Computed values

Task: estimate the harmonic transition-state theory on r2SCAN+rVV10//rev-vdW-DF2 result for Al(N(CH3)2)Cl* decomposition to Al(N(CH3)2)* + Cl* on the aluminum-terminated (10-11) surface of Ni2Al3 (remark: the same calculation in rev-vdW-DF2 missed its lab check on barriers).
Answer: log10 of the forward rate constant in s⁻¹ (200 °C) 6.7, log10 of the forward rate constant in s⁻¹ (300 °C) 7.7, log10 of the forward rate constant in s⁻¹ (400 °C) 8.4 and log10 of the backward rate constant in s⁻¹ (300 °C, per site at unit coverages) 8.0

Q: What does harmonic transition-state theory on RPBE//rev-vdW-DF2 give for the reaction Hf(HN(CH3)2)(N(CH3)2)2CpN* → Hf(N(CH3)2)2CpN* + HN(CH3)2* on Hf/N-terminated HfN(100) (remark: the barrier may be far too high, as the path may not begin at the reactant's lowest pose)?
A: The log10 of the forward rate constant in s⁻¹ (200 °C) is 13.0, the log10 of the forward rate constant in s⁻¹ (300 °C) is 13.1, the log10 of the forward rate constant in s⁻¹ (400 °C) is 13.1 and the log10 of the backward rate constant in s⁻¹ (300 °C, per site at unit coverages) is 9.1.